Simulation summary

r2SCAN meta-GGA run on Mg₂Sc₂Ir₄B (I4/mmm, No. 139), (101) facet, 4.7 Å slab finished: mean nearest-neighbour (NN) spacing = 2.251 Å, vertical distance between the film's topmost and bottommost nuclei = 3.337 Å, shortest nearest-neighbor distance = 2.066 Å
DFT (PBEsol) run on Ti3Co2Al (P4/mmm), (110) surface, 4.0 Å film finished: mean nearest-neighbour (NN) spacing = 2.399 Å, vertical distance between the film's topmost and bottommost nuclei = 2.202 Å, shortest nearest-neighbor distance = 2.336 Å
r2SCAN meta-GGA run on Fe₄Pd₃Ni (C2/m, No. 12), (010) facet, 5.4 Å slab finished: mean nearest-neighbour (NN) spacing = 2.454 Å, vertical distance between the film's topmost and bottommost nuclei = 4.273 Å, shortest nearest-neighbor distance = 2.353 Å
r2SCAN meta-GGA run on PbSe₂ (I4/mcm, No. 140), (100) facet, 12.8 Å slab finished: mean nearest-neighbour (NN) spacing = 2.621 Å, vertical distance between the film's topmost and bottommost nuclei = 11.25 Å, shortest nearest-neighbor distance = 2.370 Å